DFT (r2SCAN) gives Zr3GeO8 in I-42m, tetragonal an energy liberated by reaction with solid Al of 4.10 eV per Al atom and a first-step mass gain due to Al uptake of 7.6 %. DFT (r2SCAN) predicts that Ti5O in C2/c (remark: the crystal is unstable) has an energy liberated by reaction with solid Al of 1.21 eV per Al atom. DFT (r2SCAN) gives SrSi2 in P4332 an energy liberated by reaction with solid Al of 0.26 eV per Al atom and a first-step mass gain due to Al uptake of 37.5 %. DFT (r2SCAN) predicts that Pa3Al in I4/mmm, tetragonal has an energy liberated by reaction with solid Al of 0.51 eV per Al atom and a first-step mass gain due to Al uptake of 18.7 %.